Simulation summary

HSE06 on r2SCAN geometries run on amorphous phase of InGaZnO4 (270 K/ps quench), O atom (bonded to 2 In and 1 Ga; 2.20 Å from the defect) at interstitial H (charge +1; as a hydroxyl; nearest metals Ga at 2.6 Å, Zn at 2.7 Å, In at 2.7 Å, In at 3.0 Å and In at 3.0 Å) (remark: such values missed their lab check; a learned potential made the glass; includes a lasting rearrangement of the glass) finished: quadrupole coupling C_Q of ¹⁷O = 4.95 MHz